Crystal	Space group	System	Method	Remark	Surface formation energy [J m-2]
Ga5PtSc3 (10-10) surface	P-62m	thickness t = 22.9 Å	r²SCAN	-	1.6
MgC2 (100) surface	P4_2/mnm	thickness t = 15.7 Å	GGA-PBEsol	-	1.2
V4SiSb2 (101) surface	I4/mcm	thickness t = 10.5 Å	r²SCAN+D3(BJ)	doubtful: it includes the strain energy of another functional's geometry	2.0
Pd3Mo (10-10) surface	R-3m	thickness t = 7.9 Å	r²SCAN+rVV10+SOC	doubtful: it includes the strain energy of another functional's geometry	2.4
Sc2In2GaN5	Immm	(010) surface, 4.6 Å film	BEEF-vdW	doubtful: it includes the strain energy of another functional's geometry	0.8
RhCa2 (101) surface	I4/mcm	thickness t = 11.5 Å	HSE	doubtful: it includes the strain energy of another functional's geometry	0.7
RuMnCaGe2 (100) surface	I-4m2	thickness t = 8.0 Å	PET-OMat-S (machine-learned potential)	-	1.4
HgCs4P2 (11-20) surface	R-3m	thickness t = 12.2 Å	HSE	-	0.2
PtNaCsAs2 (100) surface	Cmcm	thickness t = 6.8 Å	r²SCAN	-	0.2
Y2SSe2 (010) surface	Immm	thickness t = 5.6 Å	DFT-LDA	doubtful: it includes the strain energy of another functional's geometry	0.5
GdBiO4	P21/c	(001) surface, 3.9 Å film	SevenNet-l3i5 (machine-learned potential)	-	0.9
CuMnZr2 (110) surface	P4/mmm	thickness t = 9.0 Å	HSE	doubtful: it includes the strain energy of another functional's geometry	2.0
monoclinic RuP4 (010) surface	-	thickness t = 9.3 Å	PET-MAD-S 1.6 (machine-learned potential)	-	1.9
La2Se3 (001) surface	P2_1/m	thickness t = 8.4 Å	PET-MAD-S 1.6 (machine-learned potential)	-	1.0
Cs5HBr4 (001) surface	I4/mmm	thickness t = 17.6 Å	GGA-PBEsol	-	0.1
Bi3Sr2 (001) surface	Pnna	thickness t = 13.1 Å	HSE	doubtful: it includes the strain energy of another functional's geometry	0.6
SrLi2Se2 (11-20) surface	P-3m1	thickness t = 10.7 Å	MACE-MPA-0 (machine-learned potential)	-	0.6
ordered CdS0.75Te0.25 (010) surface	Cm	thickness t = 10.6 Å	vdW-DF3-opt1	doubtful: it includes the strain energy of another functional's geometry	0.4
Ag2Au2Mg3 (0001) surface	R-3m	thickness t = 6.7 Å	HISS	doubtful: it includes the strain energy of another functional's geometry	0.9
ThAu2In	Fm-3m	(110) surface, 10.0 Å film	PET-OMat-S (machine-learned potential)	-	0.9
YPo (10-10) surface	Fm-3m	thickness t = 5.1 Å	r²SCAN	-	0.3
WMnGa2O8 (100) surface	Cmmm	thickness t = 9.5 Å	HSE	doubtful: it includes the strain energy of another functional's geometry	1.7
Eu2CN2Cl2 (010) surface	C2/m	thickness t = 10.3 Å	r²SCAN	-	0.5
ordered K0.5Na0.5CuTe (11-20) surface	P-3m1	thickness t = 4.4 Å	MACE-MPA-0 (machine-learned potential)	-	0.3